DFT results

silicon nitride (P6₃/m), decohesion at a (101̄0) layer of interstitial hydrogen atoms, β-Si₃N₄ structure, H areal density 4.53 nm⁻² (1 per primitive 2D cell), charge-neutral cell, cleaved at an interlayer spacing of 1.24 Å, both surfaces Si-terminated
functional: r2SCAN
remark: the guest affects this cut only indirectly
traction (at a rigid opening of 0.25 Å): 49.4 GPa
traction (at a rigid opening of 0.45 Å): 56.4 GPa
traction (at a rigid opening of 0.65 Å): 53.1 GPa
traction (at a rigid opening of 0.9 Å): 44.5 GPa
traction (at a rigid opening of 1.4 Å): 21.7 GPa
traction (at a rigid opening of 2.2 Å): 5.16 GPa

molybdenum (Im3̄m), cleavage along a (100) plane doped with Nb at Mo sites, Nb areal density 2.52 nm⁻², i.e. 1 per 4 in-plane primitive cells, uncharged cell, interlayer spacing 1.58 Å at the cut
functional: r2SCAN
remark: may be of another magnetic state; r2SCAN probably overstates the clean faces' magnetism
traction (at a rigid opening of 0.25 Å): 30.8 GPa
traction (at a rigid opening of 0.45 Å): 40.4 GPa
traction (at a rigid opening of 0.65 Å): 42.2 GPa
traction (at a rigid opening of 0.9 Å): 39.5 GPa
traction (at a rigid opening of 1.4 Å): 28.6 GPa
traction (at a rigid opening of 2.2 Å): 12.1 GPa

Ir (Fm-3m), cleavage through a sheet of Ge on Ir sites in the (111) plane, 3.91 Ge per nm² or 1 per 4 primitive cells of the plane, neutral cell, cut between atomic planes 2.22 Å apart
functional: r2SCAN
traction (at a rigid opening of 0.25 Å): 32.2 GPa
traction (at a rigid opening of 0.45 Å): 36.6 GPa
traction (at a rigid opening of 0.65 Å): 33.3 GPa
traction (at a rigid opening of 0.9 Å): 26.1 GPa
traction (at a rigid opening of 1.4 Å): 13.4 GPa
traction (at a rigid opening of 2.2 Å): 3.91 GPa

rhodium metal (Fm3̄m), cleavage along a (111) plane doped with W at Rh sites, W areal density 4.0 nm⁻², i.e. 1 per 4 in-plane primitive cells, uncharged cell, interlayer spacing 2.19 Å at the cut
functional: r2SCAN
remark: r2SCAN probably overstates the clean faces' magnetism
traction (at a rigid opening of 0.25 Å): 31.6 GPa
traction (at a rigid opening of 0.45 Å): 37.5 GPa
traction (at a rigid opening of 0.65 Å): 35.8 GPa
traction (at a rigid opening of 0.9 Å): 29.9 GPa
traction (at a rigid opening of 1.4 Å): 16.9 GPa
traction (at a rigid opening of 2.2 Å): 5.48 GPa

copper (Fm3̄m), cleavage along a (100) plane doped with Se at Cu sites, Se areal density 3.92 nm⁻², i.e. 1 per 4 in-plane primitive cells, uncharged cell, interlayer spacing 1.79 Å at the cut
functional: r2SCAN
traction (at a rigid opening of 0.25 Å): 12.9 GPa
traction (at a rigid opening of 0.45 Å): 16.1 GPa
traction (at a rigid opening of 0.55 Å): 16.5 GPa
traction (at a rigid opening of 0.65 Å): 16.2 GPa
traction (at a rigid opening of 0.9 Å): 14.2 GPa
traction (at a rigid opening of 1.4 Å): 9.02 GPa

titanium aluminide (P4/mmm), (100) cleavage, L1_0 structure, cleaved at an interlayer spacing of 1.99 Å, mixed Ti-Al termination on both surfaces
functional: r2SCAN
remark: r2SCAN probably overstates the clean faces' magnetism
traction (at a rigid opening of 0.15 Å): 10.3 GPa
traction (at a rigid opening of 0.3 Å): 16.9 GPa
traction (at a rigid opening of 0.45 Å): 20.0 GPa
traction (at a rigid opening of 0.6 Å): 21.9 GPa
traction (at a rigid opening of 0.71 Å): 22.5 GPa
traction (at a rigid opening of 0.8 Å): 22.1 GPa

molybdenum disilicide (I4/mmm), cleavage along a (001) plane doped with Ge at Si sites, C11b structure, Ge sheet of 2.44 nm⁻² or 1 per 4 primitive surface cells, uncharged cell, fracture plane between atomic layers spaced 1.33 Å, Si outermost on each face
functional: r2SCAN
traction (at a rigid opening of 2.2 Å): 4.73 GPa

Ga2O3 (C2/m), cleavage on the (-201) plane, β-gallia-type structure, axes b < c < a, β = 104°, cut between atomic planes 1.07 Å apart, with Ga outermost on both sides
functional: r2SCAN
traction (at a rigid opening of 0.15 Å): 24.2 GPa
traction (at a rigid opening of 0.3 Å): 33.6 GPa
traction (at a rigid opening of 0.45 Å): 35.7 GPa
traction (at a rigid opening of 0.6 Å): 33.9 GPa
traction (at a rigid opening of 0.8 Å): 29.9 GPa
traction (at a rigid opening of 1.05 Å): 24.1 GPa

GaAs (F-43m), cleavage on the (111) plane, cut between atomic planes 2.46 Å apart, with Ga outermost on one side and As on the other
functional: r2SCAN
traction (at a rigid opening of 1.4 Å): 11.2 GPa
traction (at a rigid opening of 1.9 Å): 5.68 GPa
traction (at a rigid opening of 2.6 Å): 1.70 GPa
traction (at a rigid opening of 3.6 Å): 0.23 GPa

ruthenium metal (P6₃/mmc), cleavage along a (0001) plane doped with Hf at Ru sites, Hf areal density 3.95 nm⁻², i.e. 1 per 4 in-plane primitive cells, uncharged cell, interlayer spacing 2.13 Å at the cut
functional: r2SCAN
traction (at a rigid opening of 2.2 Å): 7.70 GPa

AlN (P63mc), cleavage on the (0001) plane, wurtzite structure, cut between atomic planes 1.90 Å apart, with Al outermost on one side and N on the other
functional: r2SCAN
traction (at a rigid opening of 0.15 Å): 29.7 GPa
traction (at a rigid opening of 0.3 Å): 44.1 GPa
traction (at a rigid opening of 0.45 Å): 50.2 GPa
traction (at a rigid opening of 0.6 Å): 51.2 GPa
traction (at a rigid opening of 0.8 Å): 49.4 GPa
traction (at a rigid opening of 1.05 Å): 43.5 GPa

AlSb (F-43m), cleavage on the (110) plane, cut between atomic planes 2.18 Å apart, with Al and Sb outermost on both sides
functional: r2SCAN
traction (at a rigid opening of 1.05 Å): 11.7 GPa
traction (at a rigid opening of 1.4 Å): 8.99 GPa
traction (at a rigid opening of 1.9 Å): 5.11 GPa
traction (at a rigid opening of 2.6 Å): 1.84 GPa
traction (at a rigid opening of 3.6 Å): 0.40 GPa